First-principles data

r2SCAN gives Na4SiO4 in P-421c an E$_{form}$ of -2.2 eV per atom. When Na4SiO4 (monoclinic) is measured, the formation enthalpy is -2106 kJ/mol (298 K).

r2SCAN gives Yb$_{2}$ScSi$_{2}$ in No. 127 an E$_{form}$ of -0.7 eV per atom.